Calculated properties

r²SCAN predicts that As2MgPd2Y (space group P63/mmc) has an average interband ε₂ between 800 and 2500 nm of 12. r²SCAN predicts that Au7Zn3Ga (space group C2/m) has an average interband ε₂ between 800 and 2500 nm of 52. r²SCAN predicts that AgMg2Pd3 (space group P4/mmm) has an average interband ε₂ between 800 and 2500 nm of 19. r²SCAN predicts that HfIr2Si (space group Cmcm) has an average interband ε₂ between 800 and 2500 nm of 32.